α-cristobalite SiO2(101) with an F coverage of 4.9 nm⁻², ligand transfer F* + SiF2Cl2 → Cl* + SiF3Cl, which hands Cl to a top Si atom (originally bonded to 3 O and 1 F), 1.63 nm² cell; RPBE//r²SCAN+rVV10 (remark: r2SCAN+rVV10 missed its lab check on barriers); intrinsic activation energy (relative to the adsorbed reactant): 2.23 eV; ETS − E_separated reactants: 2.43 eV; backward barrier from the adsorbed product state: 2.24 eV; effective barrier including desorption, defined as the largest rise from any state to a later state: 2.43 eV
Si(100)-(2×1), with one H on each dimer atom, reaction Si-H* + Y(MeCp)3 → Si-Y(MeCp)2* + MeCpH (ligand exchange on a hydrogen-ended surface), 1.18 nm² cell; RPBE//r²SCAN+rVV10 (remark: not checked against measurements); Ea (from the adsorbed state): 1.38 eV; barrier height measured from the separated reactants: 2.04 eV; backward activation energy from the adsorbed product complex: 0.09 eV; overall barrier for reaction and desorption, taken as the largest uphill energy difference from any earlier to any later state: 2.04 eV
H/Ge(110) at a coverage of one H on every top-layer Ge atom, etch step (*Ge)(*GeH)GeCl2 → the surface without it + GeCl2(g) (GeCl2 leaving; once the site has reacted with 1 HCl), 1.36 nm² cell; r²SCAN+rVV10 (remark: this method missed its lab check on barriers); Ea: 1.15 eV; backward barrier from the surface-bound products: 0.75 eV
β-Si3N4(0001) with 6.0 NH and 6.0 Si-H per nm², etch step (*N)2(*NH)SiH + HCl(g) → (*N)(*NH)SiHCl + *NH (HCl breaking the Si-N back bond (to *N)), 1.50 nm² cell; rev-vdW-DF2//r²SCAN+rVV10 (remark: r2SCAN+rVV10 missed its lab check on barriers); energy barrier from the adsorbed reactants to the transition state: 1.24 eV; energy of the transition state with respect to the infinitely separated reactants: 0.90 eV; backward barrier: 0.13 eV
hydroxylated α-Al2O3(0001) surface with 15.3 nm⁻² of bridging OH, reaction O-H* + Ge2H6 → O-GeH3* + GeH4 (first ligand exchange; GeH3 = germyl), 1.37 nm² cell; rev-vdW-DF2//r²SCAN+rVV10 (remark: r2SCAN+rVV10 missed its lab check on barriers); Ea (from the adsorbed state): 1.75 eV; barrier height measured from the separated reactants: 1.39 eV; backward activation energy from the adsorbed product complex: 1.43 eV; overall barrier for reaction and desorption, taken as the largest uphill energy difference from any earlier to any later state: 1.75 eV